First-principles data

outward hopping of atomic C at the Rh(110) facet, C coverage 1.6 nm⁻², lowest-energy subsurface site (depth ≤ 2.15 Å) → lowest-energy adsorption site | rev-vdW-DF2 + harmonic transition-state theory | log10 of the rate constant in s⁻¹ (200 °C) 10.2 | log10 of the rate constant in s⁻¹ (300 °C) 10.7 | log10 of the rate constant in s⁻¹ (400 °C) 11.1
(2×2) phase of fcc-site O on Ir(111) at 1/4 ML coverage, O atom (bonded to O, and to Ir of the surface) of intact adsorbed O3, θ = 0.98 nm⁻² | PBEsol ΔSCF on r2SCAN+rVV10 geometries (remark: not checked against measurements; at best metastable, as a reacted form is lower) | core-level O 1s binding-energy shift (relative to O bonded to O in gaseous O3, after adding the adsorbate-free surface's work function) -5.09 eV
tantalum(III) nitride (P-6m2, no. 187), unsupported 2.16-nm-thick nanosheet with (0001) faces, made, thickness 15 atomic layers, two Ta-terminated surfaces, T = 300 K, I ∥ [11-20], resolved by atomic-sphere weights | r2SCAN (remark: magnetic here, unlike the bulk, perhaps spuriously; functionals differ widely on its moments; another spin state competes) | share of the ballistic conductance (layer 7 from the top, Ta) 1.8 % | share of the ballistic conductance (layer 8 from the top, N) 0.1 %
tetragonal (P42/nmc) ZrO2 co-doped with Y on 3.12% and Ga on 3.12% of the cation sites, with compensating vacancies on 1.56% of the O sites, σ = 0, single SQS configuration, Zr30YGaO63 | PBEsol (remark: the same calculation in r2SCAN+rVV10 missed its lab check) | energy relative to the polar Pca21 phase -5.4 meV per formula unit
gas-phase dissociative ionization e⁻ + HfCp(OH)3 → HfCp(OH)2 + OH⁺ + 2 e⁻ | PBE0-D3(BJ)//ωB97X-D3(BJ) (remark: not checked against measurements) | thermochemical threshold energy at 0 K 18.14 eV
freestanding (110)-oriented monoclinic Hf0.5Zr0.5O2 (P21/c) thin film with a thickness of 8 cation layers, layer-by-layer Hf/Zr alternation, 3 O per surface exchanged for F (2 F per O) in a 38 Å² cell | r2SCAN+rVV10 (remark: not checked against measurements) | spacing between cation layers 1 and 2 (counted from the face with the higher vacuum level) 1.611 Å | spacing between cation layers 2 and 3 (counted from the face with the higher vacuum level) 2.102 Å | spacing between cation layers 3 and 4 (counted from the face with the higher vacuum level) 1.527 Å | spacing between cation layers 4 and 5 (counted from the face with the higher vacuum level) 2.107 Å | spacing between cation layers 5 and 6 (counted from the face with the higher vacuum level) 1.518 Å | spacing between cation layers 6 and 7 (counted from the face with the higher vacuum level) 2.114 Å
TiIrGe (titanium iridium germanide) (Pnma, no. 62), r2SCAN-relaxed structure, b < a < c | r2SCAN + Boltzmann transport with a constant mean free path (remark: not checked against measurements) | transverse orbital magnetoresistance Δρ/ρ (averaged over three axes, with field times mean free path at 100 T nm) 0.96 % | transverse orbital magnetoresistance Δρ/ρ (averaged over three axes, with field times mean free path at 1000 T nm) 34 % | longitudinal orbital magnetoresistance Δρ/ρ (averaged over three axes, with field times mean free path at 100 T nm) 0.67 % | longitudinal orbital magnetoresistance Δρ/ρ (averaged over three axes, with field times mean free path at 1000 T nm) 18 %
*SiCl3F → *SiCl2F + *Cl on the Co/Si-terminated CoSi(100) facet | harmonic transition-state theory on RPBE//rev-vdW-DF2 (remark: DFT didn't follow the whole path; the reactant is unbound in this method, so this means little) | log10 of the forward rate constant in s⁻¹ (200 °C) 6.3 | log10 of the forward rate constant in s⁻¹ (300 °C) 7.3 | log10 of the forward rate constant in s⁻¹ (400 °C) 8.0
glassy InGaZnO4, O atom (bonded to 1 In, 1 Ga and 2 Zn; 2.65 Å from the defect) at an O vacancy (charge 0; the missing O was bonded to 1 In, 1 Ga and 2 Zn; nearest metals In at 1.7 Å, Ga at 1.7 Å, Zn at 2.4 Å, Zn at 2.8 Å and In at 3.6 Å) | HSE06 on r2SCAN geometries (remark: such values missed their lab check; a learned potential made the glass; the sign means little, as η is near 1) | quadrupole coupling C_Q of ¹⁷O 3.05 MHz
amorphous Si3N4 surface with 4.3 NH2 nm⁻² and 4.3 NH nm⁻², reaction [C2H3O2]* + Hf(NEtMe)4 → NEtMe* + [C2H3O2]Hf(NEtMe)3 (Hf(NEtMe)4 = tetrakis(ethylmethylamido)hafnium) at a full inhibitor layer of acetic acid (bound by AcOH + NH2* → C2H3O2* + NH3; 4.3 per nm²), cell footprint 1.16 nm², gas pressure set to 10 Pa | transition-state theory on HSE06-D3(BJ)//r2SCAN+rVV10 (remark: not checked against measurements; crowded by its periodic images; from a constrained structure, not a true saddle; its edge-sharing tetrahedra may be unusually reactive; one patch of a glass that a learned potential made; the slab has a lower form; with estimated vibrations) | log10 of the net rate per site in s⁻¹, ignoring competing reactions (150 °C) -31.5 | log10 of the net rate per site in s⁻¹, ignoring competing reactions (250 °C) -26.8 | log10 of the net rate per site in s⁻¹, ignoring competing reactions (350 °C) -23.6
Ge (Fd-3m), P on Ge's site at the coherent twin boundary on (111), charge +1 | r2SCAN (VASP) (remark: not checked against measurements) | segregation energy (on the site nearest the fault plane, negative if bound) -0.018 eV | segregation energy (on the lowest site near the fault, negative if bound) -0.022 eV
transition state for gas-phase ligand exchange between MoCl4 and SiH(CH3)3 to give MoHCl3 and SiCl(CH3)3, along the triplet reaction path | ωB97X-D3(BJ) | Mo-Cl distance (breaking bond) 2.34 Å | Mo-Cl Mayer bond order (breaking bond) 0.73 | Si-H distance (breaking bond) 1.81 Å | Si-H Mayer bond order (breaking bond) 0.30 | Mo-H distance (forming bond) 1.74 Å | Mo-H Mayer bond order (forming bond) 0.58